Calculated properties

| formula | space group | system | theory | remark | surface energy [J/m2] | expt. |
|---|---|---|---|---|---|---|
| LiGdSi2N4 | Pca21 | (101) surface | r2SCAN | - | 1.72 | - |
| Ruddlesden–Popper bilayer strontium ruthenate(010) slab | Ccce, #68 | - | r2SCAN | - | 0.70 | - |
| monoclinic ordered Mg0.8Zn0.2O(101) slab | C2/m, #12 | - | r2SCAN | - | 1.04 | - |
| CoFeN2 | P-4m2 | (201) surface | r2SCAN | - | 1.39 | - |
| MgO | P63/mmc | (10-17) surface | r2SCAN | may be polar | 2.25 | MgO (Fm-3m): mean surface energy 1.2 J/m² (298 K) |
| hexagonal Ta3CdP2S2(0001) slab | P63/mmc, #194 | - | r2SCAN | - | 0.25 | - |
| triclinic Lu7AgGe4O20(10-2) slab | P-1, #2 | - | r2SCAN | perhaps lowered by a distortion | 0.98 | - |
| orthorhombic Mg2In12Sn10PTe23(011) slab | Imm2, #44 | - | r²SCAN+rVV10 | - | 0.42 | - |